compound	space group	case	functional	result
GaAl2BN4	Pm	-	PET-OMAD-S (machine-learned potential)	energy of formation -1.04 eV/atom
ordered Cd0.25Zn0.75S	Pm	under biaxial strain of -0.8% in the (100) plane	PBEsol	volume 20.3 Å³/atom
InGaS2	P4/mmm	-	r2SCAN	bulk modulus 69 GPa
Ca3Ga	Fm-3m	-	SevenNet-l3i5 (machine-learned potential)	energy of formation -0.15 eV/atom
ordered Rb0.5Li0.5SnCl3	P4/mmm	pressure: 3 GPa	RPBE	computed band gap 0.82 eV
Si2CGe	R3m	ε_[11-20] = +1.5%, uniaxial	PBE	lattice constant a 3.458 Å; lattice constant c 17.82 Å; density 3.771 g/cm³; mean distance to the nearest neighbour 2.044 Å; shortest distance from C to its first shell of neighbours 1.914 Å; longest distance from C to its first shell of neighbours 2.082 Å
HfNb2CN2	P-3m1	-	PBE	energy of formation -1.16 eV/atom
ordered Hf0.5Zr0.5O2	I4_1md	-	HSE06	computed smallest direct gap 5.361 eV